Simulation summary

When a bilayer of HfSSe (Se-Hf-S from the bottom) on HfSSe (S-Hf-Se from the bottom) in AbC AcB stacking (sites lettered from the bottom, anions in capitals) is calculated with HSE06 on r2SCAN+rVV10 geometries (remark: not checked against measurements), the ΔV (electrostatic potential averaged over atomic sites, top layer − bottom layer) is 47.4 mV.